Formula & Symmetry & Method & Remark & Magnetic moment [Bohr magnetons per atom] & lab value \\
\hline
Pd$_{4}$PtZnI & P4/mmm & DFT-r2SCAN & - & 0.00 & - \\
PbSn7Te8 & Fm-3m & r2SCAN+rVV10 & - & 0.00 & - \\
Ga$_{15}$RuN$_{16}$ & Cm & DFT-r2SCAN & - & 0.03 & - \\
Na4BaSrO4 & P-3m1 & DFT-r2SCAN & - & 0.00 & - \\
Ba8Y4CuW3O24 & I4/mmm & r2SCAN+U & - & 0.00 & - \\
MnMoO$_{4}$ & R$\bar{3}$ & r2SCAN+U+rVV10 & - & 0.00 & - \\
Sr$_{4}$IrO$_{6}$ & R$\bar{3}$c & DFT-r2SCAN & the magnetic order is undecided & 0.09 & - \\
NaLi$_{5}$Ni$_{6}$Sn$_{6}$ & P2$_{1}$/m & DFT-r2SCAN & - & 0.00 & - \\
PdHf$_{2}$S$_{4}$ & C2/m & DFT-r2SCAN & - & 0.00 & - \\
TaW$_{2}$Si$_{6}$ & C222 & r2SCAN+rVV10 & - & 0.00 & - \\
AgAuSc2O4 & P2/m & r2SCAN+rVV10 & - & 0.00 & - \\
Y$_{5}$Ni$_{2}$IF & I4/mcm & DFT-r2SCAN & the magnetic order is undecided & 0.08 & - \\
ZnBeTe$_{2}$ & I$\bar{4}$2d & r2SCAN+rVV10 & - & 0.00 & - \\
AgWO4 & P-1 & r2SCAN+U & - & 0.00 & - \\
Ti$_{5}$Ga$_{2}$C$_{3}$ & R$\bar{3}$m & DFT-r2SCAN & - & 0.00 & - \\
Sc2Hf5Nb3C10 & R-3m & DFT-r2SCAN & - & 0.00 & - \\
Er$_{8}$Co$_{23}$PdB$_{16}$ & Fmmm & DFT-r2SCAN & 4f moments left out; the magnetic order is undecided & 0.00 & - \\
Tl$_{4}$UO$_{5}$ & I4/m & DFT-r2SCAN & - & 0.00 & - \\
Re$_2$SnNi$_2$TeO$_{14}$ & #143 & r2SCAN+U+rVV10 & - & 0.00 & - \\
ordered Cs$_{0.5}$Rb$_{0.5}$S$_{2}$ & I$\bar{4}$2d & r2SCAN+rVV10 & - & 0.00 & - \\
AgGaO$_{2}$ & Pna2$_{1}$ & DFT-r2SCAN & - & 0.00 & - \\
FeAl$_{2}$Te$_{4}$ & I$\bar{4}$ & DFT-r2SCAN & - & 0.00 & - \\
Co$_{2}$HfGa & Fm$\bar{3}$m & DFT-r2SCAN & - & 0.00 & saturation moment per atom = 0.135 μB (L2_1) \\
Cu2HgSnTe4 & I-42m & DFT-r2SCAN & - & 0.00 & - \\